First-principles data

At the DFT-PBEsol level, an isolated sheet of ordered WS<sub>1.5</sub>Se<sub>0.5</sub> (-0.5% in-plane uniaxial strain perpendicular to the shortest lattice vector) shows an in-plane transverse strain of 0.099 %.
At the DFT-PBEsol level, an isolated sheet of ordered Hf<sub>0.5</sub>Zr<sub>0.5</sub>O<sub>2</sub> (+1% in-plane uniaxial strain perpendicular to the shortest lattice vector) shows an in-plane transverse strain of -0.221 %.
At the DFT-PBEsol level, an isolated sheet of TiBr<sub>3</sub> (uniaxially strained by -0.75% along a shortest lattice vector) shows an in-plane transverse strain of 0.185 %.
According to DFT-PBE, an isolated sheet of VSeTe (uniaxially strained by +1% along a shortest lattice vector) has an in-plane transverse strain of -0.327 %.
At the DFT-PBEsol level, an isolated sheet of PdPtSe<sub>2</sub>S<sub>2</sub> (uniaxially strained by +2.25% along a shortest lattice vector) shows an in-plane transverse strain of -0.094 %.
At the DFT-r2SCAN level, an isolated sheet of ZrPtS<sub>2</sub>Se<sub>2</sub> (uniaxially strained by +1.5% along a shortest lattice vector) shows an in-plane transverse strain of -0.386 %.
According to DFT-PBEsol, an isolated sheet of SnS (uniaxially strained by +3.2% along a shortest lattice vector) has an in-plane transverse strain of -2.165 %.
According to DFT-r2SCAN, an isolated sheet of TaMoSe<sub>4</sub> (-2% in-plane uniaxial strain perpendicular to the shortest lattice vector) has an in-plane transverse strain of 0.518 %.